Calculated properties

[PBE+D3(BJ)] InS (C2/m): shortest distance between indium and a neighbouring atom = 2.549 angstrom